Computed values

Tersoff (force field) predicts that BC8 Ge has an energy per atom referenced to the P43212 structure of -221.8 meV atom⁻¹. SevenNet-l3i5 (machine-learned potential) predicts that SiO2 in I41/amd has an energy per atom referenced to the P43212 structure of 265.8 meV atom⁻¹.